When Si_i diffusion in hexagonal Ti in No. 194 is calculated with RPBE on r²SCAN geometries (remark: the same calculation in r2SCAN missed its lab check), the energy of the highest saddle above the substitutional guest is 2.51 eV.